Simulation summary

crystal & symmetry & experimental value & method & result \\
\hline
Ag8Zn & I4/mmm & - & r2SCAN & avg. Bader charge (Ag) -0.04 e; avg. Bader charge (Zn) 0.33 e \\
tungsten iron boride W2FeB2 & Immm, #71 & - & r2SCAN & N(E_F) including spin-orbit coupling 0.41 per eV per atom; cohesion energy calculated with SO coupling 6.79 eV per atom \\
iron chromium iridium oxide FeCrIrO6 & P-31c, #163 & - & r2SCAN+U & PDOS(E_F) of iron 3d orbitals per eV per atom of Fe 0.013; PDOS(E_F) of chromium 3d orbitals per eV per atom of Cr 0.28; PDOS(E_F) of iridium 5d orbitals per eV per atom of Ir 0.13; PDOS(E_F) of oxygen 2p orbitals per eV per atom of O 0.082 \\
Sc-Ga-Al compound Sc2GaAl2 & P4/mbm, #127 & - & r2SCAN & smallest aluminum–aluminum separation d_min 2.55 Å; first-neighbor distance r(Ga–Al) 2.58 Å; first-neighbor distance r(Sc–Al) 2.86 Å \\
K2MgSnPo4 & I-42m, #121 & - & r2SCAN+rVV10 & ΔE_hull 0.0 meV atom⁻¹; cohesive energy 2.84 eV per atom; ρ 6.11 g/cm^3; ΔE_f with SOC -0.658 eV per atom \\
PdF4 & P212121 & - & r2SCAN & first-neighbor distance r(Pd–F) 1.84 Å \\
La-Ag-In compound La2AgIn & P4/mmm, #123 & - & r2SCAN & average Bader volume of La 25.8 Å^3; average Bader volume of Ag 30.6 Å^3; average Bader volume of In 35.2 Å^3 \\
Fe-Ni compound Fe2Ni3 & C2/m, #12 & Fe0.4Ni0.6 (alloy, Fm-3m): saturation moment per atom 1.45 μB & r2SCAN & total magnetic moment per atom 1.59 μ_B/atom \\